Computed values

unmodified niobium (110), ordered monolayer of the carboxylic acid C7H6O2 (R-COOH → RCOO* + ½ H2, R = phenyl), molecules packed at 3.72 per nm², 2 to a cell | rev-vdW-DF2 (remark: this kind of calculation missed its lab check; such tilts were far too large; a carboxylate has bent over, and binds through its carbon too) | mean θ_tilt (tail axis to surface normal) 35 °
uncoated wurtzite-phase ZnO (10-10), ordered monolayer of C6H6O (R-OH → RO* + H*, R = phenyl, H* on a surface anion), molecules packed at 2.39 per nm², 2 to a cell | rev-vdW-DF2 (remark: this kind of calculation missed its lab check; such tilts were far too large) | mean θ_tilt (tail axis to surface normal) 68.5 °